Calculated properties

According to r²SCAN+rVV10, Se3Tl2Zr (P21/m) has an avg. Bader vol. (Tl) of 30.0 Å^3, an avg. Bader vol. (Zr) of 13.8 Å^3 and an avg. Bader vol. (Se) of 31.3 Å^3.
At the hybrid DFT (HSE06) level, C8H10O4 (P-1) shows a calculated band-gap energy of 3.41 eV.
At the DFT (r2SCAN) level, LaNi2Sn2 (P21/m) shows an interband contribution to ε2 at 3 eV of 9.7 and an interband contribution to ε2 at 5 eV of 8.2.
According to DFT (r2SCAN), IrRh5 (Cmmm) has a Rh 4d PDOS at EF (states/eV/Rh atom) of 1.07 and an Ir 5d PDOS at EF (states/eV/Ir atom) of 1.06.